Compound & Symmetry & Method & Net magnetic moment [μB per atom] \\
\hline
EuSi & Cmcm & r2SCAN & 3.58 \\